Simulation summary

We ran DFT (r2SCAN) on La2CdIn (Fm-3m) and found that its formation energy is -0.5 eV/atom.
As measured, CuCo2O4 (spinel, Fd-3m) has an optical gap of 1.38 eV (powder, direct transition, 32 nm crystallites, diffuse reflectance). When CuCo2O4 (I41/amd) is calculated with hybrid DFT (HSE06), the computed least direct gap is 2.77 eV, the density is 6.36 g/cm³ and the energy above competing phases is 20 meV/atom.
We ran DFT (r2SCAN) on the (3-1-21) surface of LiBePO4 (R3) and found that its surface energy is 1.1 J/m2.
When Nb2Rh2B3 (Cmc21) is calculated with DFT (r2SCAN), the magnetic moment is 0.0 μB/atom.
We ran r2SCAN+rVV10 on Ta4SnAs5 (R-3m) and found that its magnetic moment is 0.0 μB/atom.
We ran DFT (r2SCAN) on TlAgSe (Pnma) and found that its magnetic moment is 0.0 μB/atom.
When Co2ClF3 (P2/m) is calculated with r2SCAN+U+rVV10, the density is 4.36 g/cm³ and the energy above competing phases is 33 meV/atom.
When GeS4 (P21) is calculated with r2SCAN+rVV10, the formation energy is -0.2 eV/atom.
When Sr2RuO5 (Pnma) is calculated with DFT (r2SCAN), the density is 5.57 g/cm³, the energy above competing phases is 14 meV/atom and the cohesive energy is 5.17 eV/atom.
Experiment gives Al2O(P2O7) (phase not stated) an optical gap of 8.1 eV. We ran hybrid DFT (HSE06) on Al2O(P2O7) (C2/c) and found that its computed band gap is 6.8 eV.
When WFeSi2 (P-6m2) is calculated with DFT (r2SCAN), the largest atomic moment is 1.86 μB, the magnetisation is 0.39 T, the size of the spin polarisation at Fermi level is 16 % and the lead of parallel spins over the best other order is 8 meV per magnetic atom.
When spinel NiCo2S4 is calculated with isotropic Eliashberg theory in r2SCAN, the superconducting temperature by isotropic Eliashberg theory in r2SCAN is 0.0 K.